{"formula": "trirutile ZnSb2O6", "xc": "r2SCAN+rVV10", "shear modulus [GPa]": 96, "Young's modulus [GPa]": 248}
{"formula": "cubic PdSbAs", "sg": "P213", "xc": "r²SCAN", "magnetic moment [μB per atom]": 0.0}
{"formula": "BaB2S4", "sg": "Cc", "xc": "r2SCAN+rVV10", "density [g/cm³]": 3.25, "energy above competing phases [meV/atom]": -22, "cohesive energy [eV/atom]": 5.02}
{"formula": "orthorhombic WYN2", "sg": "Pnma", "case": "point defect V_{W}×, W-rich conditions", "xc": "r2SCAN+rVV10", "formation energy [eV]": 2.5}
{"formula": "NiGeO3", "sg": "R-3", "case": "(01-12) surface, on: anion", "xc": "r²SCAN", "adsorption energy of H on an anion [eV]": -0.15}
{"formula": "rhombohedral Ga4HgP4Se", "sg": "R3m", "case": "point defect Be_{Ga}", "xc": "the study of a defect (r2SCAN, against HSE06's band edges)", "defect's formation energy in mid-gap, under the growth that favours it [eV]": 0.28}
{"formula": "orthorhombic NbPSe", "sg": "Immm", "xc": "GGA-PBEsol", "mean surface energy of the equilibrium shape [J/m²]": 0.71, "share of the equilibrium shape on its main form of face [%]": 62, "flatness of the equilibrium shape": 1.74, "elongation of the equilibrium shape": 1.2, "sphericity of the equilibrium shape": 0.80, "formation energy of a 5 nm particle [eV per atom]": -0.706}
{"formula": "rhombohedral Ti4YLa3O14", "sg": "R-3m", "xc": "r²SCAN", "bulk modulus [GPa]": 192}
{"formula": "hexagonal FeZr5Sb3", "sg": "P63/mcm", "xc": "r²SCAN", "bulk modulus [GPa]": 120}
{"formula": "AlGeTe3", "sg": "P-31m", "case": "(0001) surface", "xc": "r2SCAN+D4", "surface energy [J/m²]": 0.1}
{"formula": "Fe2MnSi", "sg": "Fm-3m", "case": "(110) surface, slab: large", "xc": "RPBE", "adsorption energy of O by RPBE [eV]": -0.937}
{"formula": "rhombohedral PbCdPd3S2", "sg": "R-3m", "xc": "r²SCAN", "magnetic moment [μB per atom]": 0.0}